crystal  space group  functional  result
C₂H₁₄F₂Fe₂N₂O₁₀S₂  P-1  r²SCAN+U+rVV10  EFG tensor eigenvalue Vzz for N 2.38 ×10²¹ V/m²; ηQ(N) 0.05; magnitude of e²qQ/h at the N site 1.18 MHz; max. NQR freq. (N) 0.898 MHz; EFG tensor eigenvalue Vzz for C 3.63 ×10²¹ V/m²; ηQ(C) 0.31
α-CsB₅O₈  -  DFT-r2SCAN  EFG tensor eigenvalue Vzz for Cs -6.48 ×10²¹ V/m²; ηQ(Cs) 0.69; magnitude of e²qQ/h at the Cs site 0.537 MHz; max. NQR freq. (Cs) 0.109 MHz
La3Ni2RhSn3  P-62m  DFT-r2SCAN  EFG tensor eigenvalue Vzz for La 9.20 ×10²¹ V/m²; ηQ(La) 0.10; magnitude of e²qQ/h at the La site 45.8 MHz; max. NQR freq. (La) 9.81 MHz; EFG tensor eigenvalue Vzz for Ni 9.66 ×10²¹ V/m²; ηQ(Ni) 0.00
Hf₄Zn₂CN  P-3m1  DFT-r2SCAN  EFG tensor eigenvalue Vzz for Zn -12.3 ×10²¹ V/m²; ηQ(Zn) 0.00; magnitude of e²qQ/h at the Zn site 36.3 MHz; max. NQR freq. (Zn) 10.9 MHz; EFG tensor eigenvalue Vzz for C 0.29 ×10²¹ V/m²; ηQ(C) 0.00
zirconium rhodium germanide Zr₂Rh₂Ge  C2/c  DFT-r2SCAN  EFG tensor eigenvalue Vzz for Zr -5.14 ×10²¹ V/m²; ηQ(Zr) 0.91; magnitude of e²qQ/h at the Zr site 21.9 MHz; max. NQR freq. (Zr) 5.87 MHz; EFG tensor eigenvalue Vzz for Rh 9.84 ×10²¹ V/m²; ηQ(Rh) 0.88
Sc-Hf-Rh compound Sc₃HfRh₂  Pmc2₁  DFT-r2SCAN  EFG tensor eigenvalue Vzz for Hf -6.21 ×10²¹ V/m²; ηQ(Hf) 0.41; magnitude of e²qQ/h at the Hf site 506 MHz; max. NQR freq. (Hf) 107 MHz
Y3CoIn  P-1  DFT-r2SCAN  EFG tensor eigenvalue Vzz for Co -1.93 ×10²¹ V/m²; ηQ(Co) 0.68; magnitude of e²qQ/h at the Co site 19.6 MHz; max. NQR freq. (Co) 3.99 MHz; EFG tensor eigenvalue Vzz for In -9.84 ×10²¹ V/m²; ηQ(In) 0.79
Li₂BiSbSe₄  P2/m  DFT-r2SCAN  EFG tensor eigenvalue Vzz for Bi 3.96 ×10²¹ V/m²; ηQ(Bi) 0.14; magnitude of e²qQ/h at the Bi site 40.4 MHz; max. NQR freq. (Bi) 6.72 MHz; EFG tensor eigenvalue Vzz for Sb 1.56 ×10²¹ V/m²; ηQ(Sb) 0.22
CsK₂(O₂)₃  P6/mmm  DFT-r2SCAN  EFG tensor eigenvalue Vzz for Cs 20.6 ×10²¹ V/m²; ηQ(Cs) 0.00; magnitude of e²qQ/h at the Cs site 1.71 MHz; max. NQR freq. (Cs) 0.365 MHz; EFG tensor eigenvalue Vzz for K 0.194 ×10²¹ V/m²; ηQ(K) 0.29
ordered Sr₀.₂₅Ca₀.₇₅Zn  P4/mmm  DFT-r2SCAN  EFG tensor eigenvalue Vzz for Sr 0.56 ×10²¹ V/m²; ηQ(Sr) 0.00; magnitude of e²qQ/h at the Sr site 4.13 MHz; max. NQR freq. (Sr) 0.688 MHz; EFG tensor eigenvalue Vzz for Zn 0.71 ×10²¹ V/m²; ηQ(Zn) 0.64
CsGaCr2O8  C2/m  DFT-r2SCAN  EFG tensor eigenvalue Vzz for Cs -7.10 ×10²¹ V/m²; ηQ(Cs) 0.42; magnitude of e²qQ/h at the Cs site 0.589 MHz; max. NQR freq. (Cs) 0.124 MHz; EFG tensor eigenvalue Vzz for Ga 1.10 ×10²¹ V/m²; ηQ(Ga) 0.53
TlLa(SO₃)₂  C2/c  DFT-r2SCAN  EFG tensor eigenvalue Vzz for S -20.3 ×10²¹ V/m²; ηQ(S) 0.12; magnitude of e²qQ/h at the S site 34.1 MHz; max. NQR freq. (S) 17.1 MHz
Hf3Ti  Pmm2  DFT-r2SCAN  EFG tensor eigenvalue Vzz for Ti 1.42 ×10²¹ V/m²; ηQ(Ti) 0.27; magnitude of e²qQ/h at the Ti site 8.47 MHz; max. NQR freq. (Ti) 1.80 MHz
rubidium cerium thorium sulfide Rb₃Ce₂ThS₆  C2/m  r²SCAN+rVV10  EFG tensor eigenvalue Vzz for Th 10.7 ×10²¹ V/m²; ηQ(Th) 0.03; magnitude of e²qQ/h at the Th site 804 MHz; max. NQR freq. (Th) 241 MHz
Sc-Hf-Ni-Ga compound ScHfNi₄Ga₂  P-6m2  DFT-r2SCAN  EFG tensor eigenvalue Vzz for Sc -2.62 ×10²¹ V/m²; ηQ(Sc) 0.00; magnitude of e²qQ/h at the Sc site 13.9 MHz; max. NQR freq. (Sc) 2.98 MHz; EFG tensor eigenvalue Vzz for Hf -12.0 ×10²¹ V/m²; ηQ(Hf) 0.00
K-Sn-Bi compound K₂SnBi  Pbcm  r²SCAN+rVV10  EFG tensor eigenvalue Vzz for Sn 12.0 ×10²¹ V/m²; ηQ(Sn) 0.67; EFG tensor eigenvalue Vzz for Bi -70.0 ×10²¹ V/m²; ηQ(Bi) 0.37; magnitude of e²qQ/h at the Bi site 714 MHz; max. NQR freq. (Bi) 118 MHz
Ca5Au2Cd  I4/mcm  DFT-r2SCAN  EFG tensor eigenvalue Vzz for Cd -0.90 ×10²¹ V/m²; ηQ(Cd) 0.00
V-W-Al compound V₂WAl  P4/mmm  DFT-r2SCAN  EFG tensor eigenvalue Vzz for V -3.00 ×10²¹ V/m²; ηQ(V) 0.00; magnitude of e²qQ/h at the V site 3.77 MHz; max. NQR freq. (V) 0.808 MHz; EFG tensor eigenvalue Vzz for W 15.0 ×10²¹ V/m²; ηQ(W) 0.00
Mn-Rh-Ir compound MnRh₂Ir₈  C2/m  DFT-r2SCAN  EFG tensor eigenvalue Vzz for Mn 0.25 ×10²¹ V/m²; ηQ(Mn) 0.82; magnitude of e²qQ/h at the Mn site 1.99 MHz; max. NQR freq. (Mn) 0.543 MHz; EFG tensor eigenvalue Vzz for Rh -0.37 ×10²¹ V/m²; ηQ(Rh) 0.50
Ba2In2As2P  C2/m  r²SCAN+rVV10  EFG tensor eigenvalue Vzz for Ba -5.97 ×10²¹ V/m²; ηQ(Ba) 0.28; magnitude of e²qQ/h at the Ba site 34.1 MHz; max. NQR freq. (Ba) 17.3 MHz; EFG tensor eigenvalue Vzz for In -5.11 ×10²¹ V/m²; ηQ(In) 0.47
neodymium nickel carbide NdNiC₂  Amm2  DFT-r2SCAN  EFG tensor eigenvalue Vzz for Ni 2.03 ×10²¹ V/m²; ηQ(Ni) 0.27; magnitude of e²qQ/h at the Ni site 7.97 MHz; max. NQR freq. (Ni) 4.03 MHz; EFG tensor eigenvalue Vzz for C -3.30 ×10²¹ V/m²; ηQ(C) 0.30
Li2TlRhF6  C2/c  DFT-r2SCAN  EFG tensor eigenvalue Vzz for Li 0.049 ×10²¹ V/m²; ηQ(Li) 0.44; magnitude of e²qQ/h at the Li site 0.048 MHz; max. NQR freq. (Li) 0.025 MHz; EFG tensor eigenvalue Vzz for Tl -9.92 ×10²¹ V/m²; ηQ(Tl) 0.61
cesium lead mercury bromide Cs₂Pb₃HgBr₈  R3m  r²SCAN+rVV10  EFG tensor eigenvalue Vzz for Pb 9.74 ×10²¹ V/m²; ηQ(Pb) 0.54
La₈As₃Se₅  R-3m  r²SCAN+rVV10  EFG tensor eigenvalue Vzz for As -0.90 ×10²¹ V/m²; ηQ(As) 0.70; magnitude of e²qQ/h at the As site 6.77 MHz; max. NQR freq. (As) 3.65 MHz
Ba-In-Bi compound BaIn₆Bi₂  P4/mmm  r²SCAN+rVV10  EFG tensor eigenvalue Vzz for Ba 5.27 ×10²¹ V/m²; ηQ(Ba) 0.00; magnitude of e²qQ/h at the Ba site 30.1 MHz; max. NQR freq. (Ba) 15.0 MHz; EFG tensor eigenvalue Vzz for Bi 55.3 ×10²¹ V/m²; ηQ(Bi) 0.00
SiSCl  P-1  r²SCAN+rVV10  EFG tensor eigenvalue Vzz for Cl 19.1 ×10²¹ V/m²; ηQ(Cl) 0.05; magnitude of e²qQ/h at the Cl site 37.7 MHz; max. NQR freq. (Cl) 18.9 MHz
Sr₃NI₃  C2/m  r²SCAN+rVV10  EFG tensor eigenvalue Vzz for N 1.72 ×10²¹ V/m²; ηQ(N) 0.20; magnitude of e²qQ/h at the N site 0.850 MHz; max. NQR freq. (N) 0.679 MHz
cobalt silver phosphide Co₆AgP₄  P-6m2  DFT-r2SCAN  EFG tensor eigenvalue Vzz for Ag 0.80 ×10²¹ V/m²; ηQ(Ag) 0.01
Sc-Ru-Al compound ScRuAl  Pnma  DFT-r2SCAN  EFG tensor eigenvalue Vzz for Sc 1.58 ×10²¹ V/m²; ηQ(Sc) 0.15; magnitude of e²qQ/h at the Sc site 8.41 MHz; max. NQR freq. (Sc) 1.80 MHz; EFG tensor eigenvalue Vzz for Ru -6.29 ×10²¹ V/m²; ηQ(Ru) 0.29
Ag₆TeS₂  C2/c  DFT-r2SCAN  EFG tensor eigenvalue Vzz for Te -16.6 ×10²¹ V/m²; ηQ(Te) 0.81; EFG tensor eigenvalue Vzz for S 4.09 ×10²¹ V/m²; ηQ(S) 0.99; magnitude of e²qQ/h at the S site 6.86 MHz; max. NQR freq. (S) 3.95 MHz
Zn-Al-Sn compound ZnAlSn  P4/nmm  DFT-r2SCAN  EFG tensor eigenvalue Vzz for Zn -1.71 ×10²¹ V/m²; ηQ(Zn) 0.00; magnitude of e²qQ/h at the Zn site 5.04 MHz; max. NQR freq. (Zn) 1.51 MHz; EFG tensor eigenvalue Vzz for Al 0.90 ×10²¹ V/m²; ηQ(Al) 0.00
C5H12CdCl3N  Cc  r²SCAN+rVV10  EFG tensor eigenvalue Vzz for N 0.90 ×10²¹ V/m²; ηQ(N) 0.21; magnitude of e²qQ/h at the N site 0.444 MHz; max. NQR freq. (N) 0.356 MHz; EFG tensor eigenvalue Vzz for Cd -2.16 ×10²¹ V/m²; ηQ(Cd) 0.51